Computed values

gaseous MgI(OH), name: hydroxoiodomagnesium by ωB97X-D3(BJ) -> Mg-I distance 2.510 Å, Mg-O distance 1.754 Å, I-Mg-O angle 180 degrees